compound; space group; system; theory; remark; result
Na4AgF3Br2; Immm, no. 71; -; DFT (r2SCAN); doubtful: it includes the strain energy of another functional's geometry; ΔHf -2.1 eV/atom
Sn3GeSi2N8; Pm, no. 6; (001) biaxial strain, ε∥ = +3%, ε⊥ = 0; DFT-PBEsol; doubtful; "hole effective mass mh* harmonically averaged over directions 1.472 m_e; energy relative to the unstrained structure 21.33 meV atom⁻¹"